Calculated properties

* the gas-phase ligand exchange SnCl2 + BH3 → SnHCl + BH2Cl: PW6B95-D3(BJ)//ωB97X-D3(BJ) (remark: not checked against measurements) ΔH of reaction at 298 K 50.7 kJ/mol
* gas-phase silylation ScCp2Cl + SiH4 → Sc(SiH3)Cp2 + HCl: r²SCAN-D4//ωB97X-D3(BJ) (remark: not checked against measurements) ΔH of reaction at 298 K 200.8 kJ/mol
* gas-phase reaction iPr-dad → CH3CH(CH3)NCHCHNCHCH3 + CH3, iPr-dad: 1,4-diisopropyl-1,4-diazabutadiene: rev-vdW-DF2//PBE0-D3(BJ) molar reaction enthalpy at 298 K 274.1 kJ/mol
* gas-phase formation of IrHF5 and SiHCl2F from IrF6 and SiH2Cl2 via ligand exchange: CCSD(T)//ωB97X-D3(BJ) (remark: not checked against measurements; strong spin-orbit coupling is left out) ΔH of reaction at 298 K -166.3 kJ/mol
* gas-phase reaction InH2Et → InH3 + C2H4: PBE0-D3(BJ) (remark: not checked against measurements) enthalpy change of the reaction at 298 K 111.8 kJ/mol, reaction entropy at 298 K and 1 bar 123 J/(mol K)
* gas-phase reaction Hf(OiPr)4 + HF → HfF(OiPr)3 + iPrOH: r²SCAN-D4//PBE0-D3(BJ) (remark: not checked against measurements) enthalpy change of the reaction at 298 K -50.4 kJ/mol
* the gas-phase abstraction Ti(N(CH3)2)3Cp + H → Ti(CH3NCH2)(N(CH3)2)2Cp + H2: ωB97M-V//ωB97X-D3(BJ) (remark: this method missed its lab check on transition metals' reaction enthalpies) ΔH of reaction at 298 K -112.3 kJ/mol, free enthalpy of reaction ΔrG at 100 °C and 1 bar -120.8 kJ/mol, free enthalpy of reaction ΔrG at 200 °C and 1 bar -123.0 kJ/mol, free enthalpy of reaction ΔrG at 300 °C and 1 bar -125.2 kJ/mol, free enthalpy of reaction ΔrG at 400 °C and 1 bar -127.4 kJ/mol
* gas-phase reaction CF4 → CF3 + F: ωB97M(2)//PBE0-D3(BJ) molar reaction enthalpy at 298 K 539.4 kJ/mol
* gas-phase reaction Al(CH2CHCH2)(C2H5)2 → AlH(CH2CHCH2)(C2H5) + C2H4: ωB97M-V//PBE0-D3(BJ) (remark: this method missed its lab check) molar reaction enthalpy at 298 K 119.9 kJ/mol
* the gas-phase reaction AsH2Me → AsH + CH4: ωB97M-V//PBE0-D3(BJ) (remark: not checked against measurements) enthalpy change of the reaction at 298 K 112.8 kJ/mol, free energy change ΔG for the reaction at 298 K, 1 bar 76 kJ/mol, free energy change ΔG for the reaction at 500 K, 1 bar 52 kJ/mol, free energy change ΔG for the reaction at 700 K, 1 bar 27 kJ/mol
* the gas-phase protolysis WH2Cp2 + HI → WH2CpI + CpH: PW6B95-D3(BJ)//ωB97X-D3(BJ) (remark: the same calculation in ωB97M-V missed its lab check on transition metals' reaction enthalpies) ΔH of reaction at 298 K 134.4 kJ/mol
* gas-phase reaction Hf(CH3CH(CH3)O)4 + SiH3OH → Hf(CH3CH(CH3)O)3(OSiH3) + CH3CH(CH3)OH, second reactant: a molecular model of a lone silanol, in its smallest model; surface modeled: silica: PW6B95-D3(BJ)//ωB97X-D3(BJ) (remark: not checked against measurements) ΔH of reaction at 298 K -25.1 kJ/mol
* gas-phase reaction Hf(tBu)(NMe2)3 → HfH(NMe2)3 + Me2C=CH2: CCSD(T)//PBE0-D3(BJ) (remark: not checked against measurements) enthalpy change of the reaction at 298 K 88.3 kJ/mol
* gas-phase reaction CH3CH2CH2CH2CH3 → CH3CH2CH2 + C2H5: CCSD(T)//PBE0-D3(BJ) molar reaction enthalpy at 298 K 367.4 kJ/mol
* gas-phase reaction Ir(CH2CHCH2)(CO)3 → Ir(CH2CHCH2)(CO)2 + CO: RPBE//PBE0-D3(BJ) (remark: not checked against measurements) molar reaction enthalpy at 298 K 56.2 kJ/mol
* gas-phase reaction MoCp(allyl)(CO)2 + H2 → Mo(allyl)H(CO)2 + CpH: ωB97M(2)//PBE0-D3(BJ) (remark: not checked against measurements) enthalpy change of the reaction at 298 K 315.9 kJ/mol
* gas-phase reaction AsMe3 + NH3 → AsMe2(NH2) + CH4: ωB97M-V//PBE0-D3(BJ) (remark: not checked against measurements) enthalpy change of the reaction at 298 K -8.1 kJ/mol, free energy change ΔG for the reaction at 298 K, 1 bar -10 kJ/mol, free energy change ΔG for the reaction at 500 K, 1 bar -11 kJ/mol, free energy change ΔG for the reaction at 700 K, 1 bar -12 kJ/mol
* gas-phase reaction cyclo[C(CH2CH3)(SiCl3)CHCHCHCH] → cyclo[C(CHCH3)CHCHCHCH] + SiHCl3: r²SCAN+rVV10//PBE0-D3(BJ) (remark: not checked against measurements) molar reaction enthalpy at 298 K 114.9 kJ/mol
* the gas-phase reaction SiMe3(NHSiMe3) + NH3 → SiMe2(NH2)(NHSiMe3) + CH4: CCSD(T)//PBE0-D3(BJ) enthalpy change of the reaction at 298 K -67.5 kJ/mol
* gas-phase reaction MoO2Br2 + Si(NH2)3 → MoO2Br + SiBr(NH2)3, second reactant: a molecular model of a K centre, which is a threefold Si with an unpaired electron; surface modeled: silicon nitride: ωB97M-V//ωB97X-D3(BJ) (remark: not checked against measurements; the pair has a much lower bound form, so the molecule may stay on the site instead) ΔH of reaction at 298 K -99.8 kJ/mol, free enthalpy of reaction ΔrG at 100 °C and 1 bar -102.8 kJ/mol, free enthalpy of reaction ΔrG at 200 °C and 1 bar -103.8 kJ/mol, free enthalpy of reaction ΔrG at 300 °C and 1 bar -104.8 kJ/mol, free enthalpy of reaction ΔrG at 400 °C and 1 bar -105.8 kJ/mol
* the gas-phase ligand exchange MoO2Cl2 + Al(C2H5)3 → MoO2(C2H5)Cl + Al(C2H5)2Cl: PBE0-D3(BJ)//ωB97X-D3(BJ) (remark: not checked against measurements) ΔH of reaction at 298 K -66.4 kJ/mol
* the gas-phase reaction Si3H8 + H2O → SiH2(SiH3)(OH) + SiH4: r²SCAN-D4//PBE0-D3(BJ) (remark: not checked against measurements) enthalpy change of the reaction at 298 K -66.7 kJ/mol
* gas-phase reaction Al(C2H5)2(CH3O) → Al(C2H5)(CH3O) + C2H5: ωB97M-V//PBE0-D3(BJ) (remark: not checked against measurements) molar reaction enthalpy at 298 K 327.1 kJ/mol
* gas-phase reaction GaCl2(O2CH) → GaHCl2 + CO2: ωB97M(2)//PBE0-D3(BJ) (remark: not checked against measurements) enthalpy change of the reaction at 298 K 74.6 kJ/mol
* the gas-phase reaction Pt(CH2CHCH2)2 → Pt(CH2CHCH2) + CH2CHCH2: CCSD(T)//PBE0-D3(BJ) (remark: not checked against measurements; the program warned about an electronic state) molar reaction enthalpy at 298 K 399.4 kJ/mol
* gas-phase silylation WH2Cp2 + Si2H6 → WH(SiH3)Cp2 + SiH4: PW6B95-D3(BJ)//ωB97X-D3(BJ) (remark: not checked against measurements) ΔH of reaction at 298 K -37.8 kJ/mol
* the gas-phase ligand exchange NbBr5 + AlCl3 → NbBr4Cl + AlBrCl2: ωB97M-V//ωB97X-D3(BJ) (remark: not checked against measurements) ΔH of reaction at 298 K -0.1 kJ/mol, free enthalpy of reaction ΔrG at 100 °C and 1 bar -6.2 kJ/mol, free enthalpy of reaction ΔrG at 200 °C and 1 bar -7.9 kJ/mol, free enthalpy of reaction ΔrG at 300 °C and 1 bar -9.7 kJ/mol, free enthalpy of reaction ΔrG at 400 °C and 1 bar -11.5 kJ/mol
* gas-phase formation of SiHCl2N(CH3)2 and SiH3Cl from SiHCl3 and SiH3N(CH3)2 via ligand exchange: PW6B95-D3(BJ)//ωB97X-D3(BJ) (remark: not checked against measurements) ΔH of reaction at 298 K -25.5 kJ/mol
* gas-phase formation of Sn(CH3)Cl and Al(CH3)2Cl from SnCl2 and Al(CH3)3 via ligand exchange: PBE0-D3(BJ)//ωB97X-D3(BJ) (remark: not checked against measurements) ΔH of reaction at 298 K -14.5 kJ/mol
* gas-phase reaction NiHBr → Ni + HBr: ωB97M-V//PBE0-D3(BJ) (remark: not checked against measurements; a ground state's spin is unsure; the program warned about an electronic state) enthalpy change of the reaction at 298 K 182.2 kJ/mol, free energy change ΔG for the reaction at 298 K, 1 bar 154 kJ/mol, free energy change ΔG for the reaction at 500 K, 1 bar 134 kJ/mol, free energy change ΔG for the reaction at 700 K, 1 bar 115 kJ/mol
* gas-phase reaction RuO4 + Si(NH2)(OSiH3)3 → RuO3(NHSi(OSiH3)3)(OH), second reactant: a molecular model of an amino group on oxide; surface modeled: silicon oxynitride: PBE0-D3(BJ)//ωB97X-D3(BJ) (remark: not checked against measurements; a species has a lower, rearranged form) ΔH of reaction at 298 K 91.4 kJ/mol
* the gas-phase ligand exchange VOCl3 + BH3 → VH(O)Cl2 + BH2Cl: r²SCAN-D4//ωB97X-D3(BJ) (remark: not checked against measurements) ΔH of reaction at 298 K 47.6 kJ/mol